Computed values

Crystal, Symmetry, Theory, Remark, Result
PtPdS₂, "Pmna, no. 53", r²SCAN, "may be too low, without LO-TO splitting", phonon cutoff frequency 447 cm^-1
Zn₂Cu₃Ca₄P₅, "P6₃/mmc, no. 194", r²SCAN, -, energy above hull (E_hull) 0.0 meV/atom; cohesive energy (E_coh) 3.79 eV/atom; theoretical density 4.07 g/cm3
TmH₃, "P-3c1, no. 165", r2SCAN + spin-orbit coupling, "The undoped crystal's own electrons and holes change the coefficient by 10 μV/K or more up to 10¹⁹ per cm³ at 300 K, up to 10²⁰ at 600 K and up to 10²⁰ at 900 K, and the second set's often at heavier doping and lower temperature too. Those values hang on the gap, and on giving electrons and holes the same relaxation time. r2SCAN can close a real gap. In the DFT code and without spin-orbit coupling, HSE06 gives these bands a gap of 0.12 eV", intrinsic conductivity per unit relaxation time (σ/τ) at room temperature 3.7 ×10¹⁸ per Ω m s; intrinsic conductivity per unit relaxation time (σ/τ) at T = 600 K 5.4 ×10¹⁸ per Ω m s; intrinsic conductivity per unit relaxation time (σ/τ) at T = 900 K 7.3 ×10¹⁸ per Ω m s
IrYO₅, "C2/c, no. 15", r²SCAN, "has imaginary modes; may be too low, without LO-TO splitting", phonon cutoff frequency 853 cm^-1